HfO2 in P42/nmc, substitutional rhodium impurity at the hafnium site, growth conditions chosen to minimise the dopant's formation energy, chemical potentials of -0.32 eV (Rh) and -8.7 eV (Hf) referenced to the elements; r2SCAN with HSE06 band edges (remark: not checked against measurements); energy of formation for net charge -2 with the electron chemical potential at the VBM 7.95 eV; energy of formation for net charge -3 with the electron chemical potential at the VBM 11.52 eV; formation energy (E_F = E_g/2) 1.41 eV
GaAl3P4 in P-43m, Sr on Ga's site, an ordered alloy, in the growth that favours it most, with chemical potentials relative to the elements of -2.39 eV for Sr and -0.81 eV for Ga; r2SCAN with HSE06 band edges (remark: not converged with the cell's size; the defect may not keep this charge in a larger cell; not checked against measurements); energy of formation for net charge +2 with the electron chemical potential at the VBM 3.39 eV